Calculated properties

YPd3N2I2 in Cc, monoclinic, point defect Te_{I} (3-fold site), sublattice concentration 1/8 by r2SCAN+rVV10 => density of electronic states g(E) within roughly 0.4 eV on either side of the Fermi level 0.375 states/eV per atom
CuPt-ordered In0.5Ga0.5Sb, point defect Sn_{In}, sublattice concentration 1/7 by DFT (PBE) (remark: doubtful) => substitution energy E_sub 0.2 eV
Ti3Ta3Ru4Cu2 in P-3m1, trigonal, (10-10) facet, 11.4 Å thick film by DFT (PBE) => work function Φ 3.9 eV
ordered AlAs0.5P0.5 in P-4m2, tetragonal by DFT (PBEsol) (remark: doubtful) => ⟨ε∞⟩ 8.934, polarization-averaged long-wavelength refractive index 2.989
HfZrVN3 in P3m1 by RPBE (remark: doubtful) => density of electronic states g(E) within roughly 0.4 eV on either side of the Fermi level 0.547 states/eV per atom
LiC in Immm, orthorhombic, (100) facet, 10.9 Å thick film by LAK => IP 6.3 eV
TaWS3Se in P3m1, trigonal, point defect Nb_{Ta}, sublattice concentration 1/4 by DFT (PBE) (remark: doubtful: it includes the strain energy of another functional's geometry) => substitution energy E_sub 0.0 eV
Al2PSb in R3m, (11-20) surface, 16.6 Å film by MACE-MPA-0 (machine-learned potential) => surface energy γ 0.5 J m-2
LiP5 in Pna21, orthorhombic, point defect Ge_{P} (site 5 of 5), sublattice concentration 1/20 by hybrid DFT (HSE06) (remark: doubtful) => calculated largest gap near EF 0.919 eV
YTh3P7Cl in Cm, monoclinic, distant pair by DFT (PBEsol) (remark: doubtful) => pairwise interaction energy ΔE_int (positive = repulsive) 1.323 eV
Zn3SSe2 in P63mc, hexagonal, (10-10) facet, 6.9 Å thick film by HSEsol => calculated min. direct gap 2.861 eV
carborundum (SiC) in I-4m2, tetragonal, neutral point defect O_{i}, biaxial ε∥ = +1% on (001), 32 atoms/cell by DFT (PBE) => largest displacement magnitude among host-lattice atoms 0.469 Å
HfZr2TiO8 in I-42m, tetragonal by HSEsol => calculated largest gap near EF 5.058 eV, calculated energy gap between occupied and unoccupied states 5.058 eV
NiFe in P-6m2, hexagonal, (11-20) facet, 8.6 Å thick film by DFT (PBEsol) => net spin moment 1.7 Bohr magnetons per atom
ordered Hf0.5Ti0.5N in P4/mmm, tetragonal, (110) facet, 4.3 Å thick film by DFT (PBE) => density of electronic states g(E) within roughly 0.2 eV on either side of the Fermi level 0.529 states/eV per atom
manganese diboride (MnB2) in P6/mmm, hexagonal by DFT (LDA) => density of electronic states g(E) within roughly 0.4 eV on either side of the Fermi level 0.321 states/eV per atom, maximum spin magnetic moment on a single atom 1.978 Bohr magnetons [lab value: ordered moment 2.6 μB (for Mn, 77 K)]
Sc3In2GaN6 in C2/m, monoclinic, (010) facet, 14.4 Å thick film by DFT (PBEsol) => calculated min. direct gap 0.745 eV
ordered Sc0.5Al0.5N in R-3m, rhombohedral, neutral point defect v_{Sc}, supercell of 28 atoms by hybrid DFT (HSE06) (remark: doubtful: the moment doesn't fit the electron count, so bands are partly filled on this k-mesh) => calculated largest gap near EF 1.409 eV, calculated energy gap between occupied and unoccupied states 0.000 eV, cell spin magnetic moment 2.746 Bohr magnetons, maximum spin magnetic moment on a single atom 0.295 Bohr magnetons
HfTaNbC3 in I4mm, Mo substituting for Nb, 1 in 5 by MS2 (remark: doubtful: it includes the strain energy of another functional's geometry) => substitution energy E_sub 1.4 eV
NaLiO8Cl2 in Amm2, orthorhombic by SCAN (remark: doubtful: the cell isn't fully relaxed) => formation energy -0.7 eV per atom
wurtzite MgSe in P63mc, (10-10) surface, 18.3 Å film by HSE06@PBE => calculated min. direct gap 3.532 eV [lab value: bulk MgSe (zinc blende, F-43m): band gap 4.05 eV (300 K)]
CsCl-type caesium bromide by DFT (PBEsol) => unit cell dimension a 4.247 Å [lab value: a = 4.28 Å (CsCl type)]
Zr3GeO8 in I-42m by DFT (r2SCAN) => calculated energy band gap 4.5 eV
ordered Sn0.2Si0.8C in P3m1, trigonal, neutral point defect v_{Si} (site 3 of 4), supercell of 30 atoms by DFT (PBEsol) => mean outward NN displacement Δr around the defect 0.340 Å, largest displacement magnitude among host-lattice atoms 0.395 Å